Calculated properties

Compound  Symmetry  Case  Functional  Remark  Result
GaCo2Nb  Fm-3m, #225  (110) surface plane, 6.2 Å thick film  DFT-PBEsol  -  nearest-neighbor distance averaged over all atoms 2.457 angstrom; slab thickness d between the centres of the outermost atoms 4.306 angstrom; shortest interatomic distance 2.404 angstrom
chromium gallium carbide  R3m, #160  (11-20) surface plane, 4.2 Å thick film  DFT-PBEsol  -  nearest-neighbor distance averaged over all atoms 2.030 angstrom; slab thickness d between the centres of the outermost atoms 2.882 angstrom; shortest interatomic distance 1.849 angstrom
RhHfAs  -  slab model of the (10-10) surface, slab thickness of about 11 Å, indexed in the ordered cell, Hf atoms nearest the surface replaced with Zr  DFT-PBEsol  -  nearest-neighbor distance averaged over all atoms 2.549 angstrom; out-of-plane distance between the outermost atoms 10.14 angstrom; nearest-neighbour separation between a substitutional atom and the host film 2.635 angstrom
V4AuAsN2  P-6m2  (11-20) surface, 6.0 Å film  DFT (r2SCAN)  -  nearest-neighbor distance averaged over all atoms 2.093 angstrom; slab thickness d between the centres of the outermost atoms 5.462 angstrom; shortest interatomic distance 1.837 angstrom
Ba4GeBr4  C2/m, #12  (001) surface plane, 10.0 Å thick film  hybrid DFT (HSE06)  -  nearest-neighbor distance averaged over all atoms 3.243 angstrom; slab thickness d between the centres of the outermost atoms 7.955 angstrom; shortest interatomic distance 3.142 angstrom
AlWTi2  Fm-3m, #225  (110) surface plane, 11.1 Å thick film  DFT (r2SCAN)  -  nearest-neighbor distance averaged over all atoms 2.685 angstrom; slab thickness d between the centres of the outermost atoms 8.940 angstrom; shortest interatomic distance 2.591 angstrom
Rb2KTcO4  I-4  (100) surface, 12.7 Å film  DFT (r2SCAN)  -  nearest-neighbor distance averaged over all atoms 2.163 angstrom; slab thickness d between the centres of the outermost atoms 11.45 angstrom; shortest interatomic distance 1.777 angstrom
SnHf5Sb2  I4/mcm, #140  (101) surface plane, 10.0 Å thick film  DFT (r2SCAN)  -  nearest-neighbor distance averaged over all atoms 2.886 angstrom; slab thickness d between the centres of the outermost atoms 8.431 angstrom; shortest interatomic distance 2.857 angstrom
Zn2Pd5Si  Pbam, #55  (100) surface plane, 13.4 Å thick film  DFT (r2SCAN)  -  nearest-neighbor distance averaged over all atoms 2.471 angstrom; slab thickness d between the centres of the outermost atoms 12.39 angstrom; shortest interatomic distance 2.348 angstrom
W5Mo  C2/m  (110) surface, 12.0 Å film  DFT (r2SCAN)  -  nearest-neighbor distance averaged over all atoms 2.657 angstrom; slab thickness d between the centres of the outermost atoms 10.61 angstrom; shortest interatomic distance 2.563 angstrom
RuCoNiAl  I-4m2  (100) surface, 5.4 Å film  DFT-PBEsol  -  nearest-neighbor distance averaged over all atoms 2.488 angstrom; slab thickness d between the centres of the outermost atoms 3.650 angstrom; shortest interatomic distance 2.460 angstrom
ordered Ga0.6Al0.4As  I-4m2, #119  (100) surface plane, 8.0 Å thick film  DFT (r2SCAN)  -  nearest-neighbor distance averaged over all atoms 2.433 angstrom; slab thickness d between the centres of the outermost atoms 6.534 angstrom; shortest interatomic distance 2.418 angstrom
Ca2ScCu9  C2/m  (100) surface, 8.2 Å film  DFT (r2SCAN)  -  nearest-neighbor distance averaged over all atoms 2.525 angstrom; slab thickness d between the centres of the outermost atoms 7.361 angstrom; shortest interatomic distance 2.351 angstrom
CuCo2Ru  I-4m2, #119  (100) surface plane, 5.3 Å thick film  DFT (r2SCAN)  -  nearest-neighbor distance averaged over all atoms 2.527 angstrom; slab thickness d between the centres of the outermost atoms 3.615 angstrom; shortest interatomic distance 2.519 angstrom
InPd2  C2/m, #12  (110) surface plane, 3.7 Å thick film  DFT (r2SCAN)  -  nearest-neighbor distance averaged over all atoms 2.678 angstrom; slab thickness d between the centres of the outermost atoms 2.608 angstrom; shortest interatomic distance 2.643 angstrom
VCsSe3  C222_1, #20  (110) surface plane, 19.4 Å thick film  DFT (r2SCAN)  -  nearest-neighbor distance averaged over all atoms 2.601 angstrom; slab thickness d between the centres of the outermost atoms 17.29 angstrom; shortest interatomic distance 2.292 angstrom
SnCsSe3  P-1, #2  (100) surface plane, 11.8 Å thick film  DFT (r2SCAN)  -  nearest-neighbor distance averaged over all atoms 2.725 angstrom; slab thickness d between the centres of the outermost atoms 9.905 angstrom; shortest interatomic distance 2.398 angstrom
GaCuNiRh  -  slab model of the (110) surface, thickness ≈ 8 Å, Ag substituted for the outermost Cu  DFT-PBEsol  -  nearest-neighbor distance averaged over all atoms 2.479 angstrom; out-of-plane distance between the outermost atoms 7.215 angstrom; nearest-neighbour separation between a substitutional atom and the host film 2.604 angstrom
MgRb2Cl2I2  I4/mmm, #139  (100) surface plane, 12.7 Å thick film  hybrid DFT (HSE06)  -  nearest-neighbor distance averaged over all atoms 2.889 angstrom; slab thickness d between the centres of the outermost atoms 10.83 angstrom; shortest interatomic distance 2.453 angstrom
HfBa2S2Se2  I4/mmm, #139  (100) surface plane, 12.3 Å thick film  hybrid DFT (HSE06)  -  nearest-neighbor distance averaged over all atoms 2.744 angstrom; slab thickness d between the centres of the outermost atoms 10.29 angstrom; shortest interatomic distance 2.372 angstrom
NbTa2HfN4  P3m1, #156  (11-20) surface plane, 4.5 Å thick film  DFT (r2SCAN)  -  nearest-neighbor distance averaged over all atoms 2.030 angstrom; slab thickness d between the centres of the outermost atoms 2.996 angstrom; shortest interatomic distance 1.963 angstrom
AgErTe2  P-42_1m, #113  (100) surface plane, 3.5 Å thick film  DFT-PBEsol  -  nearest-neighbor distance averaged over all atoms 2.709 angstrom; slab thickness d between the centres of the outermost atoms 2.865 angstrom; shortest interatomic distance 2.594 angstrom
Ru3NbTaTi  P4mm, #99  (110) surface plane, 4.3 Å thick film  DFT (r2SCAN)  -  nearest-neighbor distance averaged over all atoms 2.580 angstrom; slab thickness d between the centres of the outermost atoms 2.240 angstrom; shortest interatomic distance 2.572 angstrom
La3CuO6  -  (110) film, about 10 Å thick (on the ordered crystal's own axes), with Se for the outermost O  DFT-PBEsol  -  nearest-neighbor distance averaged over all atoms 2.106 angstrom; out-of-plane distance between the outermost atoms 10.06 angstrom; nearest-neighbour separation between a substitutional atom and the host film 2.308 angstrom
InFe2Ti  P4/mmm, #123  (110) surface plane, 6.4 Å thick film  DFT-PBEsol  doubtful  nearest-neighbor distance averaged over all atoms 2.514 angstrom; slab thickness d between the centres of the outermost atoms 4.967 angstrom; shortest interatomic distance 2.405 angstrom
Rb2ReCl6  Fm-3m  (111) surface, 17.2 Å film  hybrid DFT (HSE06)  not the ground state  nearest-neighbor distance averaged over all atoms 2.623 angstrom; slab thickness d between the centres of the outermost atoms 14.49 angstrom; shortest interatomic distance 2.353 angstrom
RhFeTa4  P4/mcc, #124  (101) surface plane, 5.9 Å thick film  DFT (r2SCAN)  -  nearest-neighbor distance averaged over all atoms 2.506 angstrom; slab thickness d between the centres of the outermost atoms 4.301 angstrom; shortest interatomic distance 2.362 angstrom
Ga2AgLa2  P4/mbm, #127  (100) surface plane, 7.1 Å thick film  DFT (r2SCAN)  -  nearest-neighbor distance averaged over all atoms 2.877 angstrom; slab thickness d between the centres of the outermost atoms 5.856 angstrom; shortest interatomic distance 2.725 angstrom
Ru2GdB2  Fddd, #70  (001) surface plane, 4.9 Å thick film  DFT-PBEsol  -  nearest-neighbor distance averaged over all atoms 2.106 angstrom; slab thickness d between the centres of the outermost atoms 4.080 angstrom; shortest interatomic distance 1.952 angstrom
Mg6La2Ge3  P-62m  (10-10) surface, 21.3 Å film  DFT (r2SCAN)  -  nearest-neighbor distance averaged over all atoms 2.779 angstrom; slab thickness d between the centres of the outermost atoms 19.62 angstrom; shortest interatomic distance 2.618 angstrom
MoW2Ta2S10  Cm, #8  isolated sheet, layer number N = 1  r2SCAN+D3(BJ)  -  nearest-neighbor distance averaged over all atoms 2.420 angstrom; out-of-plane distance between the outermost atoms 3.165 angstrom; cell parameter a 3.236 angstrom; cell length b 28.04 angstrom
Tl2TeCl2Br4  C2/m, #12  (001) surface plane, 12.1 Å thick film  hybrid DFT (HSE06)  -  nearest-neighbor distance averaged over all atoms 2.770 angstrom; slab thickness d between the centres of the outermost atoms 9.812 angstrom; shortest interatomic distance 2.462 angstrom